Computed values

compound & symmetry & case & theory & remark & result \\
\hline
Cs$_2$SnBr$_3$I$_3$ & #42 & - & DFT-LDA & doubtful: it includes the strain energy of another functional's geometry & energy of formation -1.35 eV/atom \\
Ti2WSi2Ge4 & C2 & - & LAK & doubtful: it includes the strain energy of another functional's geometry & energy of formation -0.17 eV/atom \\
(1 1 0) zinc-blende beryllium sulphide surface & - & 10.3 Å film & DFT (PBEsol) & - & ionization energy 6.47 eV \\
AlB$_5$N$_3$P$_3$ & #8 & - & PBEsol+D3 & - & computed widest gap near the Fermi level 0.429 eV; computed gap between filled and empty levels 0.429 eV \\